## AgPt$_2$B (R3m)
PBEsol results
density of states within about 0.2 eV of the Fermi level: 0.251 states/eV per atom
mean Fermi velocity: 6.951 10⁵ m/s
elastic constant C11: 152.6 GPa
elastic constant C12: 155.6 GPa
elastic constant C13: 177.1 GPa
elastic constant C33: 245.4 GPa

## ordered GaP$_{0.5}$Sb$_{0.5}$, (010)-oriented film, thickness ≈ 7 Å, indexed as {11-20} in the underlying hexagonal cell
PBEsol results
remark: doubtful
density of states within about 0.2 eV of the Fermi level: 0.378 states/eV per atom

## NiTiHf$_2$ (P4/mmm), (110) facet, 6.6 Å thick
PBEsol results
density of states within about 0.2 eV of the Fermi level: 1.396 states/eV per atom

## AlAgYCa (F$\bar{4}$3m), (110) facet, 12.8 Å thick
EV93 results
density of states within about 0.2 eV of the Fermi level: 0.717 states/eV per atom

## Au$_8$Pd$_2$Y (C2/m), (100) facet, 21.6 Å thick
WC results
density of states within about 0.2 eV of the Fermi level: 0.389 states/eV per atom

## BaGa3, (10-11) film, about 7 Å thick
r2SCAN results
density of states within about 0.2 eV of the Fermi level: 0.604 states/eV per atom

## V-phase AlSc$_2$Si$_2$, (100) facet, 19.6 Å thick
HSE06 results
density of states within about 0.2 eV of the Fermi level: 0.340 states/eV per atom

## La2Rh, (11-20) film, about 8 Å thick
optB88-vdW results
density of states within about 0.2 eV of the Fermi level: 1.206 states/eV per atom

## GaNi$_2$La (P6$_3$/mmc), (10$\bar{1}$0) facet, 7.2 Å thick
r2SCAN results
remark: doubtful
density of states within about 0.2 eV of the Fermi level: 0.622 states/eV per atom

## NbTa$_2$HfC$_4$ (R3m)
HISS results
density of states within about 0.2 eV of the Fermi level: 0.226 states/eV per atom

## L21 InCu$_2$Mn, (110) facet, 6.5 Å thick
PBEsol results
remark: doubtful
density of states within about 0.2 eV of the Fermi level: 0.503 states/eV per atom

## Pd$_4$RuSc$_5$ (P4/mmm)
PBEsol results
density of states within about 0.2 eV of the Fermi level: 0.521 states/eV per atom
shear modulus (Hill average): 50.23 GPa
Young's modulus (Hill average): 133.6 GPa
elastic constant C11: 200.6 GPa
elastic constant C12: 94.07 GPa
elastic constant C13: 99.56 GPa